First-principles data

At the r²SCAN level, In solute at the Σ9 (111)/(-1-15)[1-10] asymmetric tilt GB in fcc Cu (solute swapped for a Cu atom 1.0 Å from the plane of the boundary, one per 1.00 nm² of boundary area) (remark: this method missed its lab check) shows a segregation energy from a substitutional site in bulk Cu (negative if bound) of -0.48 eV.